First-principles data

* F_O in amorphous Ga-Zn oxide (Ga:Zn = 1:1), at an O site originally bonded to Ga at 1.85 Å, Ga at 1.86 Å, Ga at 1.87 Å: r2SCAN (remark: a learned potential made the glass; not checked against measurements; one site in one model) reaction energy of filling the O vacancy (negative if favourable) (from ½F2, charge 0 when empty and +1 when filled, Fermi level at the conduction band minimum) -4.05 eV, reaction energy of filling the O vacancy (negative if favourable) (from ½F2, charge +2 when empty and +1 when filled, Fermi level at the conduction band minimum) -5.33 eV
* Cl on O's site in amorphous Ga2O3, mean over sites: HISS (remark: a learned potential made the glass; not checked against measurements) reaction energy of filling the O vacancy (negative if favourable) (from ½Cl2, charge 0 when empty and +1 when filled, Fermi level at the conduction band minimum) -0.25 eV
* Cl on O's site in amorphous Ga-Zn oxide (Ga:Zn = 5:1), mean over sites: HSE06 (remark: a learned potential made the glass; not checked against measurements) reaction energy of filling the O vacancy (negative if favourable) (from ½Cl2, charge 0 when empty and +1 when filled, Fermi level at the conduction band minimum) -0.38 eV
* substitutional fluorine impurity (F_O) in amorphous In-Ga-Zn-O of composition In:Ga:Zn = 2:3:1, at an O site originally bonded to Ga at 1.91 Å, Zn at 1.95 Å, Zn at 1.98 Å, In at 2.20 Å: HISS (remark: a learned potential made the glass; not checked against measurements; one site in one model; a lower form of another sort isn't counted) reaction energy of filling the O vacancy (negative if favourable) (from ½F2, charge 0 when empty and +1 when filled, Fermi level at the conduction band minimum) -3.80 eV, reaction energy of filling the O vacancy (negative if favourable) (from ½F2, charge +2 when empty and +1 when filled, Fermi level at the conduction band minimum) -5.93 eV
* N on O's site in amorphous In-Ga oxide (In:Ga = 1:2), mean over sites: r2SCAN (remark: a learned potential made the glass; not checked against measurements, and a related check on crystals missed) reaction energy of filling the O vacancy (negative if favourable) (from ½N2, charge +2 when empty and -1 when filled, Fermi level at the conduction band minimum) -0.06 eV
* Cl on O's site in amorphous In-Ga oxide (In:Ga = 1:1), at an O site originally bonded to Ga at 1.83 Å, In at 2.09 Å, In at 2.10 Å: HSE06 (remark: a learned potential made the glass; not checked against measurements; one site in one model; includes a lasting rearrangement of the glass) reaction energy of filling the O vacancy (negative if favourable) (from ½Cl2, charge 0 when empty and +1 when filled, Fermi level at the conduction band minimum) -2.45 eV, reaction energy of filling the O vacancy (negative if favourable) (from ½Cl2, charge +2 when empty and +1 when filled, Fermi level at the conduction band minimum) -1.83 eV